Calculated properties

non-crystalline SiOCN with 11 atom % H (represented by Si40O40N18C10H14), reaction Si-N + H2 → Si-H + H-N of one molecule with one Si-N bond, at one 1.73 Å bond picked for a low transition state, with the attacked Si bonded to 2 O, 1 N and 1 C, and the leaving N to 3 Si at angles of 107° and 135° to the bond, at the transition state / r2SCAN+rVV10 (remark: the glass is a bond-switching model; the highest of 2 saddles; the attacked bond doesn't fully break) / attacked-Si Bader charge: 3.02 e / Bader charge q(N) of the leaving atom: -2.05 e / atoms-in-molecules (AIM) net charge of the molecule's attacking hydrogen: -0.65 e / net atomic charge of the transferred H from Bader analysis: 0.48 e
fluorosilicate glass (SiOF) with 7% F (modelled as Si36F8O68), reaction Si-O + HF → Si-F + H-O of one molecule with one Si-O bond, at one 1.62 Å bond picked for a low transition state, with the attacked Si bonded to 1 F and 3 O, and the leaving O to 2 Si at an angle of 122° to the bond, with the molecule beside it, before it reacts / r2SCAN+rVV10 (remark: the glass is a bond-switching model) / attacked-Si Bader charge: 3.27 e / Bader charge q(O) of the leaving atom: -1.62 e / AIM charge on the fluorine atom from the reactant molecule: -0.81 e / net atomic charge of the transferred H from Bader analysis: 0.76 e
glassy CaMgSi2O6, reaction Si-O + H2O → Si-OH + H-O of one molecule with one Si-O bond, at one 1.68 Å bond picked as typical, with the attacked Si bonded to 4 O, and the leaving O to 2 Si and 1 Ca at angles of 89° and 124° to the bond, before the molecule comes / r2SCAN+rVV10 (remark: a learned potential made the glass) / attacked-Si Bader charge: 3.21 e / Bader charge q(O) of the leaving atom: -1.66 e
non-crystalline SiC hydrogenated to 42 at.% H (cell formula Si40C44H60), reaction Si-C + HF → Si-F + H-C of one molecule with one Si-C bond, at one 1.91 Å bond picked for a low product, with the attacked Si bonded to 1 H and 3 C, and the leaving C to 1 H and 3 Si at angles of 101°, 103° and 131° to the bond, before the molecule comes / r2SCAN+rVV10 (remark: the glass is a bond-switching model) / attacked-Si Bader charge: 2.72 e / Bader charge q(C) of the leaving atom: -2.05 e